* LiCa2FeN2 in P42/mnm: r²SCAN transport spin polarization for the optimal current direction 0.0 %, maximum altermagnetic spin splitting 0.00 eV, mean altermagnetic spin-splitting energy ⟨ΔE⟩ 0.000 eV, energy of the lowest non-altermagnetic order relative to the lowest altermagnetic order -2.4 meV per magnetic atom
* CrSiP2N6 in C2/c: r²SCAN bulk modulus B 262 GPa
* CuSb2As2I in P-1: HSE calculated energy band gap 0.4 eV
* double perovskite La2FeCrO6 in R-3: r2SCAN+rVV10 calculated lowest direct bandgap 1.29 eV
* AsO2F in C2/m: r²SCAN formation energy per atom -1.4 eV atom⁻¹
* VPd3B in Pm-3m: GGA-PBE formation energy per atom 0.0 eV atom⁻¹
* MnHf2Cl6 in P-3m1: r2SCAN+U formation energy per atom -1.7 eV atom⁻¹
* CrNb2S4 in Cc: r2SCAN+rVV10 formation energy per atom -1.2 eV atom⁻¹
* FeO3 in Pm-3m: r2SCAN+U ρ 3.46 g/cm³, decomposition energy ΔE_d (compound minus competing phases) 748 meV/atom, Fermi-level density of states 0.73 per eV per atom
* Tb3TiBi5 in P63/mcm: r2SCAN+rVV10 ρ 10.76 g/cm³, decomposition energy ΔE_d (compound minus competing phases) 52 meV/atom, Fermi-level density of states 0.33 per eV per atom
* ZrTi6Ta in P-6m2: r²SCAN formation energy per atom 0.1 eV atom⁻¹
* LiSrBi in Pnma: r2SCAN+D3 cell volume per atom 28 Å³ per atom